{"formula": "LaCu3", "sg": "Pnma, no. 62", "xc": "r2SCAN", "bulk modulus [GPa]": 86}
{"formula": "Fe2MoAl", "sg": "Fm-3m", "xc": "r2SCAN", "bulk modulus [GPa]": 158}